Calculated properties

Sr2Pt3AuAl4 in P-4m2, #115
functional: r2SCAN
reflectance at 450 nm: 64 %
reflectance at 550 nm: 68 %
reflectance at 633 nm: 72 %
reflectance at 650 nm: 72 %

PdAg4Au5 in P4/mmm
functional: r2SCAN
reflectance at 450 nm: 45 %
reflectance at 550 nm: 71 %
reflectance at 633 nm: 76 %
reflectance at 650 nm: 77 %

WCrRh6 in P4/mmm
functional: r2SCAN
reflectance at 450 nm: 66 %
reflectance at 550 nm: 69 %
reflectance at 633 nm: 68 %
reflectance at 650 nm: 67 %

Mg14ZrZn in P-6m2
functional: r2SCAN
reflectance at 450 nm: 77 %
reflectance at 550 nm: 76 %
reflectance at 633 nm: 79 %
reflectance at 650 nm: 79 %

Nb2VCo3 in P6_3/mmc, #194
functional: r2SCAN
reflectance at 450 nm: 61 %
reflectance at 550 nm: 62 %
reflectance at 633 nm: 62 %
reflectance at 650 nm: 62 %

BaMgAg4Zn2 in R-3m, #166
functional: r2SCAN
reflectance at 450 nm: 55 %
reflectance at 550 nm: 75 %
reflectance at 633 nm: 82 %
reflectance at 650 nm: 83 %

AuSb2 in Pnnm, #58
functional: r2SCAN+rVV10
reflectance at 450 nm: 65 %
reflectance at 550 nm: 65 %
reflectance at 633 nm: 63 %
reflectance at 650 nm: 63 %

Ta4AuZnC2 in P-6m2, #187
functional: r2SCAN
reflectance at 450 nm: 43 %
reflectance at 550 nm: 50 %
reflectance at 633 nm: 51 %
reflectance at 650 nm: 51 %

FeNi2ZnN in P4/mmm, #123
functional: r2SCAN
reflectance at 450 nm: 37 %
reflectance at 550 nm: 41 %
reflectance at 633 nm: 45 %
reflectance at 650 nm: 47 %

Y8BTe4S3 in R-3m, #166
functional: r2SCAN+rVV10
reflectance at 450 nm: 27 %
reflectance at 550 nm: 27 %
reflectance at 633 nm: 40 %
reflectance at 650 nm: 43 %

HfZr5N5 in C2/m, #12
functional: r2SCAN
reflectance at 450 nm: 57 %
reflectance at 550 nm: 63 %
reflectance at 633 nm: 65 %
reflectance at 650 nm: 65 %

ScHf2NiCu2Al3 in Amm2, #38
functional: r2SCAN
reflectance at 450 nm: 52 %
reflectance at 550 nm: 51 %
reflectance at 633 nm: 53 %
reflectance at 650 nm: 53 %

LaAg3Si2 in C2/m, #12
functional: r2SCAN
reflectance at 450 nm: 49 %
reflectance at 550 nm: 46 %
reflectance at 633 nm: 46 %
reflectance at 650 nm: 46 %

Ba2Zn3In4Ge in P-4m2, #115
functional: r2SCAN
reflectance at 450 nm: 58 %
reflectance at 550 nm: 55 %
reflectance at 633 nm: 58 %
reflectance at 650 nm: 58 %

Rh10BP4 in R-3m, #166
functional: r2SCAN
reflectance at 450 nm: 52 %
reflectance at 550 nm: 49 %
reflectance at 633 nm: 51 %
reflectance at 650 nm: 53 %

Ca3Rh2Ge7 in Cmmm, #65
functional: r2SCAN
reflectance at 450 nm: 49 %
reflectance at 550 nm: 50 %
reflectance at 633 nm: 58 %
reflectance at 650 nm: 59 %

Mg4Pt2AlGe in P-6m2, #187
functional: r2SCAN
reflectance at 450 nm: 49 %
reflectance at 550 nm: 55 %
reflectance at 633 nm: 54 %
reflectance at 650 nm: 54 %

Zr4PtCu in Cmmm, #65
functional: r2SCAN
reflectance at 450 nm: 64 %
reflectance at 550 nm: 59 %
reflectance at 633 nm: 64 %
reflectance at 650 nm: 63 %

Zr4NS5 in C2/m, #12
functional: r2SCAN
reflectance at 450 nm: 36 %
reflectance at 550 nm: 42 %
reflectance at 633 nm: 51 %
reflectance at 650 nm: 50 %

BaCaSi2 in Pmc21
functional: r2SCAN
reflectance at 450 nm: 43 %
reflectance at 550 nm: 36 %
reflectance at 633 nm: 42 %
reflectance at 650 nm: 42 %

Sr2PdSi3 in P6/mmm, #191
functional: r2SCAN
reflectance at 450 nm: 34 %
reflectance at 550 nm: 39 %
reflectance at 633 nm: 35 %
reflectance at 650 nm: 34 %

Y2RhAgAl4 in Amm2, #38
functional: r2SCAN
reflectance at 450 nm: 48 %
reflectance at 550 nm: 52 %
reflectance at 633 nm: 56 %
reflectance at 650 nm: 58 %

Hg2InSe in C2/m
functional: r2SCAN+rVV10
reflectance at 450 nm: 46 %
reflectance at 550 nm: 46 %
reflectance at 633 nm: 47 %
reflectance at 650 nm: 47 %

ScZr11 in P6/mmm, #191
functional: r2SCAN
reflectance at 450 nm: 58 %
reflectance at 550 nm: 59 %
reflectance at 633 nm: 60 %
reflectance at 650 nm: 60 %